Computed values

[PBE0] ordered Sc0.625In0.25Ga0.125N (space group Cm), neutral V_{In} defect (site 2 of 2), 32-atom supercell: calculated gap between filled and empty levels = 0.000 eV, largest spin moment on one atom = 0.442 μB
[HISS] Cs2IrOCl5 (space group Cmcm), N substituting for O, 1 in 4: calculated gap between filled and empty levels = 2.838 eV, net spin moment of the cell = 7 μB, largest spin moment on one atom = 0.878 μB
[r2SCAN] Ge1 Si8 Sn3 (space group P3m1): calculated gap between filled and empty levels = 0.167 eV
[PBEsol] O3 Ti1 V1 (space group R3c), Mg_{V} defect, 1 out of 8: calculated gap between filled and empty levels = 0.161 eV
[M06-SX] Ca1 O4 U1 (space group R-3m), neutral V_{U} defect, 24-atom supercell: calculated gap between filled and empty levels = 0.000 eV, net spin moment of the cell = 6 μB, largest spin moment on one atom = 0.810 μB
[PBEsol] tetragonal silicon disulfide (space group I-42d), vanadium dopant on a Si site, 1 out of 8: calculated gap between filled and empty levels = 0.386 eV
[ωB97X] Cu2CdGeTe4 (space group I-42m): calculated gap between filled and empty levels = 4.564 eV
[HSE06] Mg1 Pb2 S2 Se1 (space group I4/mmm), neutral Pb_{i} defect, 30-atom supercell: calculated gap between filled and empty levels = 0.729 eV
[r2SCANh] Cl1 F1 Ge1 (space group P1), neutral V_{Cl} defect (2-fold site), 36-atom supercell: calculated gap between filled and empty levels = 1.864 eV, net spin moment of the cell = 1 μB, largest spin moment on one atom = 0.119 μB
[MS0] chalcopyrite CdGeAs2 (space group I-42d): calculated gap between filled and empty levels = 0.023 eV
[r2SCAN0] Au2 Ba4 O8 Sr1 (space group I4/mmm), neutral Sr_{i} defect, 30-atom supercell: calculated gap between filled and empty levels = 1.925 eV, net spin moment of the cell = 2 μB, largest spin moment on one atom = 0.494 μB
[DD-r2SCANH] Al2 Cu1 Li1 Se4 (space group I-42m), Ge_{Al} defect, 1 out of 8: calculated gap between filled and empty levels = 0.000 eV
[HSE06] Ge4 Si7 Sn3 (space group Cm), neutral V_{Si} defect (site 3 of 7), 42-atom supercell: calculated gap between filled and empty levels = 0.000 eV
[PBEsol] SrCuCrS3 (space group P21/m): calculated gap between filled and empty levels = 0.000 eV
[WC] K1 P1 Se5 Ti1 (space group P-1), neutral K_{i} defect, 32-atom supercell: calculated gap between filled and empty levels = 0.133 eV
[HSE06] ordered InAs0.375Sb0.625 (space group Cm): calculated gap between filled and empty levels = 0.064 eV